According to PBEsol on rescaled r2SCAN geometries, an unsupported 0.64-nm-thick nanosheet with (001) faces, made of titanium disilicide (Fddd) (axes a, b, c in increasing length, film of 3 atomic layers with an ordered H adsorbate layer of 5.1 atoms per nm² on top, conduction along [100] at 300 K) (remark: not checked against measurements) has a ballistic conductance per width of 3.40 G₀/nm, a ballistic conductance per cross-sectional area of 0.414 ×10¹⁵ S/m², a ratio to the bulk's ballistic conductance per area of 0.616, a ratio to the bulk's conductivity (at the same constant relaxation time) of 0.320 and a ratio to the clean film's ballistic conductance (along the same crystal direction) of 0.666.
According to B2GP-PLYP-D3(BJ)//ωB97X-D3(BJ), the gas-phase ion-pair formation e⁻ + GeBr2I2 → GeBr2I⁺ + I⁻ + e⁻ (remark: not checked against measurements) has a thermochemical threshold energy at 0 K of 7.36 eV.
According to transition-state theory on optB88-vdW//r2SCAN+rVV10, the reaction [C4H4N]* + MoCl5 → Cl* + [C4H4N]MoCl4 at a full inhibitor layer of pyrrole (bound by pyrrole + OH* → C4H4N* + H2O; 2.7 per nm²), less one molecule per cell, on a-Al2O3 (7.2 OH/nm²) (in-plane cell area 1.11 nm², pressure of the gas 10 Pa) (remark: not checked against measurements; from a constrained structure, not a true saddle; in the adsorbed product the ligand only bridges to the surface; one patch of a glass that a learned potential made; the slab has a lower form; with estimated vibrations) has a log10 of the net rate per site in s⁻¹, ignoring competing reactions (250 °C) of 1.7, a log10 of the net rate per site in s⁻¹, ignoring competing reactions (400 °C) of 4.0 and a log10 of the net rate per site in s⁻¹, ignoring competing reactions (550 °C) of 4.0.
At the DFT-r2SCAN level, S on O's site next to interstitial F in monoclinic HfO2 (P21/c) (charge +1, on the O site with 3 Hf at 2.04 to 2.14 Å) (remark: such values missed their lab check) shows an initial-state O 1s binding-energy shift from the perfect crystal (one atom 2.4 Å from the defect's centre) of 0.49 eV, an initial-state O 1s binding-energy shift from the perfect crystal (one atom 2.6 Å from the defect's centre, the lower in value of 2 sorts there) of 0.48 eV, an initial-state O 1s binding-energy shift from the perfect crystal (one atom 2.6 Å from the defect's centre, the higher in value of 2 sorts there) of 1.88 eV, an initial-state O 1s binding-energy shift from the perfect crystal (one atom 2.7 Å from the defect's centre) of 0.44 eV, an initial-state O 1s binding-energy shift from the perfect crystal (one atom 3.0 Å from the defect's centre) of 0.06 eV and an initial-state O 1s binding-energy shift from the perfect crystal (one atom 3.2 Å from the defect's centre) of 0.43 eV.
At the ωB97M-V//r2SCAN+rVV10 level, TiBr4 on the 2×1 Si(100) surface, each dimer half OH- and half H-terminated, with the OH ends all on one side of the row (coverage 0.85 × 10¹⁴ cm⁻², molecular state) (remark: not checked against measurements) shows an adsorption energy (negative if bound) of -0.99 eV.
At the DFT (LDA) level, Ca-doped, O-deficient tetragonal HfO2 (P42/nmc) with Ca on 6.25% of cation sites and compensating vacancies on 3.12% of O sites (on a (111) polar-phase template at -2% epitaxial strain, in its own energetically favored orientation, one Hf30Ca2O62 quasirandom configuration) (remark: not checked against measurements; the tetragonal cell is distorted, and is tetragonal only on average) shows a mean optical permittivity of 5.02.
According to r2SCAN+rVV10, adsorption structure of CH4 on bare, non-hydroxylated β-Si3N4(0001) (coverage 0.67 × 10¹⁴ cm⁻², molecular state) (remark: the surface is metastable, as it has a lower form; at best metastable, as a reacted form is lower in r2SCAN+rVV10) has a shortest bond from adsorbate C to surface Si of 2.33 Å and a largest change in C-H bond length on adsorption of 0.023 Å.
At the CCSD(T)//ωB97X-D3(BJ) level, the gas-phase dissociative ionization e⁻ + MoO2(NH2)2 → MoO2(NH2)⁺ + NH2 + 2 e⁻ (remark: not checked against measurements; some of this molecule's thresholds have a large triples correction) shows a thermochemical threshold energy at 0 K of 12.23 eV.
According to r2SCAN + defect scattering theory, chlorine displaced off-center from the hafnium lattice site in HfAl (Cmcm) (remark: not checked against measurements) has a residual resistivity in the dilute limit (averaged over directions) of 37.9 μΩ cm per at.%, a residual resistivity in the dilute limit (along a) of 17.2 μΩ cm per at.%, a residual resistivity in the dilute limit (along b) of 54.4 μΩ cm per at.% and a residual resistivity in the dilute limit (along c) of 42.2 μΩ cm per at.%.
According to B2GP-PLYP-D3(BJ)//ωB97X-D3(BJ), gas-phase negative ion formation via e⁻ + CF3CN → CF2CN⁻ + F (parent molecule: trifluoroacetonitrile) (remark: not checked against measurements) has a thermochemical threshold energy at 0 K of 3.03 eV.
At the r2SCAN ΔSCF level, a Ga atom (neighbours O at 1.77, 1.85, 1.89 and 1.91 Å; nearest metal Ga at 2.98 Å; 2.09 Å from the defect) at an O vacancy (charge +2; the missing O was bonded to 1 In and 2 Ga; nearest metals Ga at 1.6 Å, Ga at 2.1 Å, In at 2.3 Å, In at 3.3 Å and Zn at 3.6 Å) in amorphous InGaZnO4 cooled from the melt at 270 K/ps (remark: not checked against measurements; a learned potential made the glass; includes a lasting rearrangement of the glass; without the cell's charged background, about 0.2 eV higher per unit of positive charge) shows a core-level Ga 2p binding-energy shift (relative to its element's mean in the defect-free film) of 0.33 eV.
At the transition-state theory on optB88-vdW//r2SCAN+rVV10 level, the reaction MoO2Cl2 → MoO2Cl* + Cl* at a full inhibitor layer of acetylacetone (enol) (bound by Hacac → C5H7O2* + ½ H2; 2.7 per nm²) on Cu (111), bare (in-plane cell area 1.48 nm², pressure of the gas 10 Pa) (remark: not checked against measurements; from a constrained structure, not a true saddle; the inhibitors move aside, over an unknown barrier; the top may be a constrained point on the way into the layer; with estimated vibrations) shows a log10 of the reverse rate constant in s⁻¹ (400 °C) of 5.5.